HSE06-D3(BJ)//r2SCAN+rVV10 run on OH-terminated a-SiO2, 4.1 OH/nm², etch step (*O)SiF3 + HCl(g) + H2O(g) → *OH + H2O(g) + SiClF3(g) (HCl breaking the last Si-O back bond, with H2O as the proton's relay; once the site has reacted with 2 HF), site with one Si atom initially bonded to three F (1.56, 1.57, 1.57 Å) and one O (1.60 Å), 1.45 nm² surface cell (remark: r2SCAN+rVV10 missed its lab check on barriers; one patch of a glass that a learned potential made; one site of one small amorphous model; the surface is metastable, as it has a lower form) finished: intrinsic barrier from the adsorbed state = 0.96 eV, transition-state energy relative to the separated reactants = 0.01 eV, reverse barrier height referenced to the adsorbed products = 0.37 eV, Ea,overall (largest rise from any state to a later one, incl. desorption) = 1.28 eV